{"compound": "tungsten molybdenum sulfide (WMoS4)", "space_group": "No. 187", "method": "PBE+D3(BJ)", "cell volume per atom [Å^3/atom]": 17.3}
{"compound": "MgH4ZnO4", "space_group": "P2/m", "system": "-1.2% biaxial strain in the (100) plane", "method": "MACE-MPA-0+D3(BJ) (machine-learned potential)", "cell volume per atom [Å^3/atom]": 7.9}